Calculated properties

At the CCSD(T)//ωB97X-D3(BJ) level, the EI fragmentation ZrS + e⁻ → S⁺ + Zr + 2e⁻ in the gas phase (remark: not checked against measurements; some of this molecule's thresholds have a large triples correction; a ground state's spin is unsure; an atom's spin-orbit lowering may be too small) shows a thermodynamic threshold (T = 0 K) of 15.81 eV. At the HSE06 on r²SCAN geometries level, a Zn atom (bonded to 4 O; 2.55 Å from the defect) at interstitial H (charge +1; as a hydroxyl; nearest metals Ga at 2.4 Å, Zn at 2.6 Å, Ga at 2.6 Å, In at 2.7 Å and In at 2.7 Å) in amorphous InGaZnO4 (cooled at 270 K/ps) (remark: such values missed their lab check; a learned potential made the glass) shows a C_Q(⁶⁷Zn) of 34.4 MHz.